DFT results

silanol-terminated alpha-cristobalite SiO2 (101) surface, 4.9 OH nm⁻², all single silanols, etch step (*O)2(*S)SiF + HF(g) → (*O)(*S)SiF2 + *OH (HF breaking the Si-O back bond; S in place of one of the site's O neighbours), surface unit cell of 1.63 nm²
functional: RPBE//r²SCAN+rVV10
remark: not checked against measurements
adsorption energy before reaction (negative if bound): -0.41 eV
reaction energy (from the separated reactants to the product): 0.40 eV
reaction energy (from the separated reactants to the product, at the best site found): -0.03 eV

polar orthorhombic Hf0.5Zr0.5O2 whose cation sites are 6.25% La and 3.12% Ti, with 1.56% of the O sites vacant to compensate, zero external stress, random alloy modelled by one Zr15Hf14La2TiO63 SQS
functional: DFT-r2SCAN
remark: not checked against measurements
lattice constant a: 5.291 Å
lattice constant b: 5.075 Å
lattice constant c: 5.118 Å

ZrAl in Cmcm, interstitial Zr
functional: r²SCAN + transition-state theory with r²SCAN vibrations
remark: this method missed its lab check on diffusion in compounds; its lowest form is Zr on Al's site plus Al interstitial
log10 of the defect's own diffusion coefficient in cm²/s at 300 °C (along c): -10.7

hydrolysis of the Si–Si bond in the SiGe cluster model Si(GeH3)2(OH)-SiH3 in aqueous solution, associative mechanism in pure water, 3 extra explicit H2O, alternative to the lowest-energy path found
functional: r²SCAN-D4/SMD//B3LYP-D4
remark: this method missed its lab check
Gibbs energy barrier at 25 °C (largest rise from the reactants or any minimum reached first): 109.9 kJ/mol

gaseous SiMeCl⁻, doublet, anion of: chloro(methyl)silicon
functional: ωB97X-D3(BJ)
Hirshfeld charge on the Si atom: -0.34 e
Hirshfeld charge on the methyl ligand: -0.29 e
Hirshfeld charge on the Cl atom: -0.37 e
Hirshfeld spin population on the Si atom: 0.83
Hirshfeld spin population on the methyl ligand: 0.10
Hirshfeld spin population on the Cl atom: 0.07

tetragonal (P42/nmc) ZrO2 with Sc on 3.12% of the cation sites and Ta on 3.12% of the cation sites, stress-free, one quasi-random Zr30ScTaO64 cell
functional: r²SCAN+rVV10
remark: not checked against measurements
mean optical permittivity: 5.11

the gas-phase protolysis TiF4 + HCl → TiClF3 + HF
functional: transition-state theory with Eckart tunneling on ωB97M-V//ωB97X-D3(BJ)
remark: this method missed its lab check on rates
log10 of the reaction probability per collision (100 °C, high-pressure limit): -10.8
log10 of the reaction probability per collision (200 °C, high-pressure limit): -9.3
log10 of the reaction probability per collision (300 °C, high-pressure limit): -8.2
log10 of the reaction probability per collision (400 °C, high-pressure limit): -7.5

bare AlN(10-10), C atom (bonded to H, 2 C and Mg; one of 4 alike) of intact adsorbed MgCp2, coverage 1.08 per nm²
functional: PBEsol ΔSCF on r²SCAN+rVV10 geometries
remark: not checked against measurements; partly dissociated, with a bond stretched by over 18%
core-level C 1s binding-energy shift (relative to C bonded to H, 2 C and Mg in gaseous MgCp2): -0.19 eV